Calculated properties

According to HSE06+D3, C$_{10}$H$_{4}$N$_{2}$S$_{2}$ [P$\bar{1}$] (biaxially strained by +1% in the (010) plane) has a calculated band gap of 2.70 eV. According to EAM (force field), Pd$_{2}$Cu$_{5}$ intermetallic [C2/c] (remark: without LO-TO splitting) has a highest zone-center phonon of 242 cm-1. At the rVV10 level, CClN [Imm2] (remark: doubtful) shows an electron effective mass of 1.07 m_e. At the BEEF-vdW level, calcium lead hafnium oxide (CaPb$_{2}$Hf$_{3}$O$_{9}$) [Cmmm] shows a volume of 14.2 Å³/atom.